DFT results

compound; space group; functional; Rb rms displacement from equilibrium along a, ⟨u_a²⟩^(1/2), at 298 K [Å]; rms displacement u_rms of Rb along [010] at T = 298 K [Å]; r.m.s. amplitude of thermal vibration of Rb along the c-axis at T = 298 K [Å]; W rms displacement from equilibrium along a, ⟨u_a²⟩^(1/2), at 298 K [Å]; rms displacement u_rms of W along [010] at T = 298 K [Å]; r.m.s. amplitude of thermal vibration of W along the c-axis at T = 298 K [Å]
rubidium tetrathiotungstate (Rb2WS4); Pnma, orthorhombic; r2SCAN+rVV10; 0.157; 0.166; 0.170; 0.123; 0.119; 0.122